{"compound": "H₂* + O* → OH* + H* on Ru(0001) (7.9 O/nm² precoverage)", "system": "1.02 nm² cell", "method": "harmonic transition-state theory on r2SCAN+rVV10//rev-vdW-DF2", "remark": "the same calculation in rev-vdW-DF2 missed its lab check on clean surfaces' barriers", "log10 of the forward rate constant in s⁻¹ (200 °C, per site at unit coverages)": 5.3, "log10 of the forward rate constant in s⁻¹ (300 °C, per site at unit coverages)": 6.6, "log10 of the forward rate constant in s⁻¹ (400 °C, per site at unit coverages)": 7.5, "log10 of the backward rate constant in s⁻¹ (300 °C, per site at unit coverages)": 4.7}
{"compound": "CH₃CH* dissociation into CH₃* and CH* on Rh(111)", "method": "harmonic transition-state theory on rev-vdW-DF2", "remark": "this method missed its lab check on barriers", "log10 of the forward rate constant in s⁻¹ (200 °C)": 3.3, "log10 of the forward rate constant in s⁻¹ (300 °C)": 5.0, "log10 of the forward rate constant in s⁻¹ (400 °C)": 6.2, "log10 of the backward rate constant in s⁻¹ (300 °C, per site at unit coverages)": 3.0}
{"compound": "loss of one F atom from adsorbed BHF₂ to the Ir(211) surface, leaving BHF* and F*", "method": "harmonic transition-state theory on r2SCAN+rVV10//rev-vdW-DF2", "remark": "the same calculation in rev-vdW-DF2 missed its lab check on barriers; only an estimate, as no saddle converged", "log10 of the forward rate constant in s⁻¹ (200 °C)": 8.8, "log10 of the forward rate constant in s⁻¹ (300 °C)": 9.2, "log10 of the forward rate constant in s⁻¹ (400 °C)": 9.5, "log10 of the backward rate constant in s⁻¹ (300 °C, per site at unit coverages)": 9.2, "log10 of the reaction probability per collision from the gas (300 °C)": -2.8}
{"compound": "CCHCHCCHCC* dissociation into CHCCHCC* and CHC* on Mo(110)", "method": "harmonic transition-state theory on RPBE//rev-vdW-DF2", "log10 of the forward rate constant in s⁻¹ (200 °C)": 2.5, "log10 of the forward rate constant in s⁻¹ (300 °C)": 4.3, "log10 of the forward rate constant in s⁻¹ (400 °C)": 5.6, "log10 of the backward rate constant in s⁻¹ (300 °C, per site at unit coverages)": -2.3}
{"compound": "reaction iPr-amd* → CH3CH(CH3)NCCH3* + CH3CH(CH3)N* on Al-terminated θ-CuAl2(001)", "system": "iPr-amd: N,N'-diisopropylacetamidinate", "method": "harmonic transition-state theory on rev-vdW-DF2", "remark": "this method missed its lab check on barriers", "log10 of the forward rate constant in s⁻¹ (200 °C)": 9.0, "log10 of the forward rate constant in s⁻¹ (300 °C)": 9.6, "log10 of the forward rate constant in s⁻¹ (400 °C)": 10.0, "log10 of the backward rate constant in s⁻¹ (300 °C, per site at unit coverages)": -0.4}
{"compound": "AlBrI(ads) → AlI(ads) + Br(ads) on Al-terminated Al₃Ta(110)", "method": "harmonic transition-state theory on optB88-vdW//rev-vdW-DF2", "remark": "the same calculation in rev-vdW-DF2 missed its lab check on barriers", "log10 of the forward rate constant in s⁻¹ (200 °C)": 8.0, "log10 of the forward rate constant in s⁻¹ (300 °C)": 8.7, "log10 of the forward rate constant in s⁻¹ (400 °C)": 9.3}
{"compound": "dissociation of adsorbed cyclo[C(CH₂CH₃)(SiH₂)CHCHCHCH] into adsorbed EtCp and SiH₂ on the Si-terminated IrSi(011) surface (lattice parameters b < a < c)", "method": "harmonic transition-state theory on optB88-vdW//rev-vdW-DF2", "remark": "the same calculation in rev-vdW-DF2 missed its lab check on barriers", "log10 of the forward rate constant in s⁻¹ (200 °C)": 2.5, "log10 of the forward rate constant in s⁻¹ (300 °C)": 4.4, "log10 of the forward rate constant in s⁻¹ (400 °C)": 5.8, "log10 of the backward rate constant in s⁻¹ (300 °C, per site at unit coverages)": 3.3}
{"compound": "Al(C₂H₅)Cl* → Al(C₂H₅)* + Cl* on Al/Ni-terminated NiAl(110)", "method": "harmonic transition-state theory on optB88-vdW//rev-vdW-DF2", "remark": "the same calculation in rev-vdW-DF2 missed its lab check on barriers; no saddle was found on the path", "log10 of the forward rate constant in s⁻¹ (200 °C)": 8.0, "log10 of the forward rate constant in s⁻¹ (300 °C)": 9.0, "log10 of the forward rate constant in s⁻¹ (400 °C)": 9.7}